DFT results

crystal	space group	theory	remark	Seebeck coefficient Sa of the undoped material at room temperature [μV K⁻¹]	Seebeck coefficient Sa of the undoped material at 600 K [μV K⁻¹]	Seebeck coefficient Sa of the undoped material at 900 K [μV K⁻¹]	Sc (undoped, 300 K) [μV K⁻¹]	Sc (undoped, 600 K) [μV K⁻¹]	Sc (undoped, 900 K) [μV K⁻¹]
hexagonal BaTiS3	P6_3/mmc, No. 194	r2SCAN with spin–orbit coupling	The undoped crystal's own electrons and holes change the coefficient by 10 μV/K or more up to 10²⁰ per cm³ at 300 K, up to 10²⁰ at 600 K and up to 10²¹ at 900 K, and the second set's often at heavier doping and lower temperature too. Those values, of which some even have their sign reversed, hang on the overlap, and on giving electrons and holes the same relaxation time. r2SCAN can close a real gap. HSE06 gives these bands a gap of 0.17 eV	50	91	135	-78	-129	-126